First-principles data

compound & space group & system & method & remark & surface energy γ [J m⁻²] \\
\hline
(010)-oriented monoclinic As$_5$BGa$_2$In$_2$ surface & Cm & 4.0 Å thin film & MACE-MPA-0 (machine-learned potential) & - & 0.35 \\
(010)-oriented monoclinic RhSnTe surface & P2$_1$/c & 9.9 Å thin film & r2SCAN & - & 1.06 \\
AuIn & P63/mmc & (10-10) surface, 7.4 Å film & r2SCAN+SOC & doubtful: it includes the strain energy of another functional's geometry & 0.69 \\
NiAu2In & I4/mmm & (100) surface, 6.1 Å film & BEEF-vdW & doubtful: it includes the strain energy of another functional's geometry & 0.81 \\
(001)-oriented triclinic MoTi$_5$ surface & P-1 & 6.6 Å thin film & MACE-MPA-0 (machine-learned potential) & - & 1.72 \\
Pd3Ag2Sn & P2/m & (001) surface, 20.8 Å film & r2SCAN+SOC & doubtful: it includes the strain energy of another functional's geometry & 1.01 \\
(100)-oriented orthorhombic Co$_2$SnZr$_2$ surface & Cmmm & 7.7 Å thin film & PBEsol & - & 1.93 \\
NiSnSb & Pmn21 & (110) surface, 8.7 Å film & PBEsol & - & 0.80 \\